O7Sn2Ta2 [P1], (100)-oriented surface | r²SCAN+rVV10 (remark: may be polar) | surface energy: 0.61 J/m2
Ge8HN31Sr32 [P1], (-111)-oriented surface | r²SCAN | surface energy: 0.71 J/m2